DFT results

* NH2NH adsorbed on Ru(0001) precovered with 6.9 Cl per nm², 1.02 nm² cell: rev-vdW-DF2 (remark: this method missed its lab check on clean surfaces) formation energy referenced to gas-phase NH3 and H2 0.78 eV, E_ads − E_ads(clean surface), positive if weaker 0.74 eV
* Hf(HN(CH3)2)(N(CH3)2)2(NH2) adsorbed on Hf/N-terminated HfN(100): r2SCAN+rVV10//rev-vdW-DF2 (remark: the same calculation in rev-vdW-DF2 missed its lab check; the program warned about an electronic state) formation energy relative to Hf(s), CH4(g), NH3(g) and H2(g) 0.55 eV
* interstitial O in amorphous In-Ga-Zn oxide (In:Ga:Zn = 1:4:1), at a site where it rests at charge 0 as a peroxide ion, with O bonded to Ga at 1.92 Å, Ga at 1.95 Å, and O bonded to Zn at 2.07 Å, In at 2.25 Å, Fermi level at the conduction band minimum, against ½O2: DD-PBE0 (remark: a learned potential made the glass; not checked against measurements, and a related check on crystals missed; one site in one model) energy of formation for charge state 0 0.63 eV, energy of formation for charge state -2 -3.07 eV
* interstitial F in amorphous InGaZnO4 (cooled at 3 K/ps), at a site where it rests at charge -1 as a fluoride ion, with F bonded to In at 2.15 Å, In at 2.24 Å, In at 2.29 Å, Fermi level at the conduction band minimum, against ½F2: HSE06 (relaxed in HSE06) (remark: a learned potential made the glass; not checked against measurements; one site in one model) energy of formation for charge state -1 -3.09 eV